Computed values

According to r2SCAN+U, CuSeO3 (P21/c) has a mean Bader charge (Cu) of 1.30 e, a mean Bader charge (Se) of 2.07 e and a mean Bader charge (O) of -1.12 e.
According to r2SCAN+rVV10, Sr4GeP4 (P42/nmc) has an electron mass (in the ab plane) of 0.49 m_e and an electron mass (along c) of 2.1 m_e.
At the r2SCAN+rVV10 level, KCeCl5 (C2/c) shows a mean Bader basin volume (K) of 22.6 Å³, a mean Bader basin volume (Ce) of 17.8 Å³ and a mean Bader basin volume (Cl) of 34.3 Å³.
According to r2SCAN with spin–orbit coupling, Ta4MoFe (P4/mmm) has a magnetic anisotropy constant of 1.52 MJ/m³ and a magnetic anisotropy energy of 0.93 meV per magnetic atom.